DFT results

Within r2SCAN+rVV10, the (100) surface of ZrPd2Cu [Pmmn] (9.1 Å film) is found to have a work function φ of 4.42 eV.
Within DFT (PBEsol), a (101) film of Ta5Nb2 (about 10 Å thick ({710} on the underlying cubic axes), with V for the outermost Ta) is found to have a work function φ of 3.73 eV.
A (0001)-oriented surface of Au2Sb [P6_3/mmc, no. 194] (12.8 Å slab) was studied in rVV10 (remark: doubtful), where its work function φ equals 4.90 eV.
The (11-20) surface of CoPdNi2 [R3m] (6.4 Å film) was studied in DFT (PBEsol), where its work function φ equals 4.65 eV.
Within HSE12s, a film with its surfaces parallel to the (0001) planes of Mg3YCu3 (film thickness ~9 Å, plane indexed on the ordered lattice) is found to have a work function φ of 3.63 eV.
Within hybrid DFT (HSE06), the (10-10) surface of Ti3Ru2Sn3 [P-62m] (12.6 Å film) is found to have a work function φ of 4.17 eV.
A (100)-oriented surface of HfRhAl [Pnma, no. 62] (12.6 Å slab) was studied in hybrid DFT (HSE06), where its work function φ equals 3.20 eV.
Within DFT (PBEsol), a (10-11)-oriented surface of Hf4C3 [R-3m, no. 166] (14.1 Å slab) is found to have a work function φ of 4.36 eV.
Within DFT (PBEsol), a (11-20)-oriented surface of YNi4ZnSn2 [R-3m, no. 166] (8.4 Å slab) is found to have a work function φ of 4.36 eV.
Within r2SCAN+SOC, a (110)-oriented surface of Ru3PtGeSi3 [P4mm, no. 99] (10.6 Å slab) is found to have a work function φ of 4.85 eV.
A (10-10)-oriented surface of Sr6RhGa2 [P-62m, no. 189] (7.6 Å slab) was studied in hybrid DFT (HSE06), where its work function φ equals 2.52 eV.
Within DFT-LDA, a film with its surfaces parallel to the (100) planes of ZrCoPt2 (approximately 8 Å in thickness, {110}-oriented with respect to the parent tetragonal axes) is found to have a work function φ of 4.26 eV.
Within DFT-LDA, a film with its surfaces parallel to the (110) planes of YPd2Sn (thickness ~7 Å, Ni replacing the outermost Pd atoms) is found to have a work function φ of 3.73 eV.
Within r2SCAN+SOC, a (110)-oriented surface of ScAuCuGa [F-43m, no. 216] (11.2 Å slab) is found to have a work function φ of 4.08 eV.
A (110)-oriented surface of MoIr [P4/mmm, no. 123] (9.7 Å slab) was studied in DFT-LDA, where its work function φ equals 4.94 eV.
Br_Se in a sheet of nickel diselenide (2.08% Br-doped) was studied in DFT (PBEsol), where its work function φ equals 4.89 eV.